Simulation summary

r2SCAN on PBEsol geometries predicts that amorphous Co50Mo50 (a-Co50Mo50) (melt-quenched, collinear ferromagnetic initialisation) (remark: this functional tends to overestimate metals' moments; a learned potential made the glass) has a mean magnitude of the local magnetic moments of 0.57 μB and a largest local magnetic moment magnitude of 1.70 μB.
PBEsol gives a kink in a step parallel to the [001] direction on the (110) facet of Ta (Im-3m) (no reconstruction, (14 7 -1) vicinal surface with 7.0 Å wide terraces and a kink-kink distance of 11.5 Å, average for 8-fold coordinated Ta atoms (neighbors within 3.41 Å)) an atomic shift from the bulk-truncated position perpendicular to the vicinal plane (positive toward the vacuum) of -0.28 Å, an average relative bond-length change Δd/d_bulk of -3.8 % and an εd − EF (occupied states only) of -1.58 eV.